Crystal & Symmetry & Case & Method & Remark & Result \\
\hline
bare Al(111) substrate & - & ordered monolayer of the thiol C6H5F9S (R-SH → RS* + ½ H2, R = 1H,1H,2H,2H-perfluorohexyl), 3.63 molecules per nm², 1 per cell & rev-vdW-DF2 & not checked against measurements & WF of the uncoated surface 4.25 eV \\
α-alumina & R-3c, rhombohedral & carbon interstitial, charge -2, no free-carrier scattering, 1e20 defects/cm³, averaged over directions & r2SCAN + T-matrix and Boltzmann transport & this method missed its lab check on dopants that give free carriers; the defect's scattering is probably a little low & phonon thermal conductivity at 300 K with mean free paths limited to 20 nm by boundary scattering 10.3 W/mK; phonon thermal conductivity at 300 K with mean free paths limited to 100 nm by boundary scattering 15.7 W/mK; phonon thermal conductivity at 300 K with mean free paths limited to 1000 nm by boundary scattering 22.6 W/mK \\
La2O3 with an amorphous structure & - & reaction La-O + NH3 → La-NH2 + H-O of one molecule with one La-O bond, at one 2.46 Å bond picked as typical, with the attacked La bonded to 7 O, and the leaving O to 4 La at angles of 104°, 106° and 135° to the bond & r2SCAN+rVV10 & a learned potential made the glass; other bonds change too; the attacked bond doesn't fully break; includes a lasting rearrangement of the glass & ΔZPE‡ relative to the separated gas molecule and glass host -0.05 eV; zero-point energy correction to the reaction energy (relative to the free gas and the empty glass) 0.05 eV \\
rock-salt PbSe & Fm-3m & Ru on Pb's site & r2SCAN+rVV10 with HSE06 band edges & this method missed its lab check & lowest stable charge state q 0.00 e \\
amorphous InGaZnO4 & - & reaction Zn-O + NH3 → Zn-NH2 + H-O of one molecule with one Zn-O bond, at one 1.95 Å bond picked for a low transition state and for a low product, with the attacked Zn bonded to 4 O, and the leaving O to 2 Zn, 1 Ga and 1 In at angles of 90°, 104° and 157° to the bond, at the transition state & r2SCAN+rVV10 & a learned potential made the glass; other bonds change too; the attacked bond doesn't fully break; a higher saddle may lie on the way & attacked-Zn Bader charge 1.32 e; net atomic charge of the leaving O from Bader analysis -1.29 e; QTAIM charge of the molecule's N atom -1.28 e; q_Bader(transferred H) 0.63 e \\
disilicon dinitride oxide & Cmc2_1, orthorhombic & aluminum–oxygen complex (Al_Si–O_N), charge +1, spin 1/2, about C1 symmetry, nucleus: Si with 1 O at 1.61 Å and 3 N at 1.70 to 1.78 Å, 1.78 Å from the atom with the most spin & DD-PBE0 on HSE06 geometries & the isotropic part lacks core polarization & A_iso(²⁹Si) 25.9 MHz; ²⁹Si anisotropic hyperfine parameter b (with A∥ = a + 2b) 0.29 MHz \\
Mo(cyclo-CCHCHCHCH)(CH2CHCH2)(CO)2* → Mo(CH2CHCH2)(CO)2* + cyclo-CCHCHCHCH* on Mo(110) & - & - & harmonic transition-state theory on optB88-vdW//rev-vdW-DF2 & the same calculation in rev-vdW-DF2 missed its lab check on barriers; an adsorbate's ring lies on the surface, and has nearly left its metal & 200 °C forward rate constant, log10(k/s⁻¹) 9.2; 300 °C forward rate constant, log10(k/s⁻¹) 9.8; 400 °C forward rate constant, log10(k/s⁻¹) 10.3 \\
zinc-blende GaP & F-43m & Si on P's site, charge -1, atom: P with 4 Ga at 2.34 to 2.37 Å, 3.9 Å from the defect & r2SCAN ΔSCF & such values missed their lab check, which had only other elements; one k-point can split like atoms by about 0.3 eV & P 2p core-level shift (CLS) referenced to the ideal bulk crystal -0.34 eV; initial-state P 2p binding-energy shift with respect to the pristine crystal -0.33 eV; ΔE_B(P 2p) due to final-state effects (vs. the pristine host) -0.01 eV \\
cubic calcium fluoride & - & lanthanum–sodium complex (La_Ca–Na_Ca), in its lowest form at each charge & hybrid DFT (HSE06) & the supercell may bias an open shell's anisotropy; not checked against measurements & ε(0/-1) − E_VBM at ΔV/V = -1.5% (hydrostatic) 9.112 eV; ε(0/-1) − E_VBM at ΔV/V = +1.5% (hydrostatic) 9.029 eV; charge transition level ε(0/-1) relative to the VBM at -2% biaxial strain in the (001) plane, most favorable defect orientation 9.065 eV; charge transition level ε(0/-1) relative to the VBM at +2% biaxial strain in the (001) plane, most favorable defect orientation 8.835 eV; (0/-1) charge transition level above the VBM at -1% strain under uniaxial stress along [110], most favorable defect orientation 9.070 eV; (0/-1) charge transition level above the VBM at +1% strain under uniaxial stress along [110], most favorable defect orientation 9.035 eV \\
Ga-Zn-O in the amorphous phase (Ga:Zn at. ratio 1:2) & - & O atom (bonded to 1 Ga and 2 Zn; 2.97 Å from the defect) at interstitial H (charge -1; as H on metal; nearest metals Zn at 1.6 Å, Zn at 1.6 Å, Ga at 3.0 Å, Zn at 3.5 Å and Zn at 3.6 Å) & DFT (r2SCAN) & not checked against measurements; a learned potential made the glass; usually not the lowest form at this charge; includes a lasting rearrangement of the glass; without the cell's charged background, about 0.2 eV higher per unit of positive charge; with the core hole its sign may differ & ΔE_B(O 1s, initial state) with respect to the pristine-film O average 0.06 eV; initial-state O 1s core-level shift (CLS) from the same atom's binding energy in the pristine structure 0.14 eV \\
m-hafnium oxide & - & magnesium–tantalum complex (Mg_Hf–Ta_Hf), charge 0, spin 1/2, about C1 symmetry, nucleus: Mg with 6 O at 2.01 to 2.25 Å, part of the defect, 2.16 Å from the atom with the most spin & DD-PBE0 on HSE06 geometries & this charge is never the stable one; the isotropic part lacks core polarization & isotropic hyperfine constant a(²⁵Mg) 2.02 MHz; anisotropic ²⁵Mg hyperfine coupling constant b (A∥ = a + 2b) -0.25 MHz \\
clean GaAs (111)A substrate with the (2×2) surface structure & - & reaction InCl(g) → InCl* (adsorption of a growth species), 1.66 nm² cell & HSE06-D3(BJ)//r2SCAN+rVV10 & not checked against measurements & adsorbate binding energy E_b (negative if bound) -0.83 eV \\
an extra B atom in amorphous Ta4N & - & relaxed from the largest voids, mean over sites & PBEsol on r2SCAN geometries & the same calculation in r2SCAN missed its lab check; a learned potential made the glass; single hops understate the barrier to diffusion & min E_m (single hop) 1.71 eV; saddle-point solution energy of the lowest-barrier hop vs. bulk B 0.42 eV \\
In-Zn-O in the amorphous phase (In:Zn at. ratio 1:3) & - & O atom (bonded to 4 Zn; 2.97 Å from the defect) at an O vacancy (charge +2; the missing O was bonded to 1 In and 3 Zn; nearest metals Zn at 2.2 Å, Zn at 2.4 Å, Zn at 2.4 Å, In at 2.6 Å and Zn at 3.1 Å) & DFT (r2SCAN) & not checked against measurements; a learned potential made the glass; without the cell's charged background, about 0.2 eV higher per unit of positive charge; with the core hole its sign may differ & ΔE_B(O 1s, initial state) with respect to the pristine-film O average 0.05 eV; initial-state O 1s core-level shift (CLS) from the same atom's binding energy in the pristine structure 0.03 eV \\
amorphous In-Ga-Zn-O (In:Ga:Zn = 10:1:1) & - & O atom (bonded to 3 In and 1 Zn; 2.82 Å from the defect) at an O vacancy (charge 0; the missing O was bonded to 3 In and 1 Ga; nearest metals Ga at 1.5 Å, In at 2.2 Å, In at 2.2 Å, In at 2.8 Å and In at 3.6 Å) & DFT (r2SCAN) & not checked against measurements; a learned potential made the glass; the structure isn't a minimum in HSE06; includes a lasting rearrangement of the glass; with the core hole its sign may differ & ΔE_B(O 1s, initial state) with respect to the pristine-film O average 0.50 eV; initial-state O 1s core-level shift (CLS) from the same atom's binding energy in the pristine structure -0.28 eV \\
AlClI2 adsorbed on θ-CuAl2(101) (Al/Cu-terminated) & - & - & rev-vdW-DF2 & this method missed its lab check; some starts fell apart, so it may be short-lived & adsorption energy E_ads (negative = bound) -1.87 eV; formation energy relative to Al(s), HCl(g), HI(g) and H2(g) -4.67 eV \\